First-principles data

| Crystal | Symmetry | System | Functional | V/N [Å³ per atom] |
|---|---|---|---|---|
| As1 Bi1 O6 Sr1 | P312 | -2.4% equibiaxial strain in (0001) | r2SCAN+D3(BJ) | 13.7 |
| Ca1 Ge1 N1 | P4/nmm | +3% [001] uniaxial strain | DFT-PBEsol | 15.9 |
| Ba-Sr-Cu-Ga compound BaSrCuGa | R3m | - | DFT (LDA) | 32.4 |
| Cd1 Hg4 Se4 Te1 | Cm | - | DFT-PBEsol | 29.7 |
| C2 Ge3 Si3 | Pmm2 | at 3 GPa | DFT-r2SCAN | 15.5 |
| Cu2CdSnSTe3 | Cm | at 2 GPa | DFT-r2SCAN | 26.8 |
| lutetium indium fluoride (LuInF4) | C2/c | - | PET-MAD-S 1.6 (machine-learned potential) | 17.9 |
| Al3 Bi3 Cd2 Se3 Zn1 | Cm | - | DFT-r2SCAN | 29.4 |
| CsI2Cl | R-3m | - | r2SCAN0 | 44.7 |
| Ca2CrN2 | C2/m | - | r2SCAN+rVV10 | 15.3 |
| Ge1 Pt2 Si1 Ti2 | P-4m2 | -2.4% equibiaxial strain in (001) | SevenNet-l3i5 (machine-learned potential) | 17.3 |
| CaMgZnAl | F-43m | at 3 GPa | PET-MAD-S 1.6 (machine-learned potential) | 19.9 |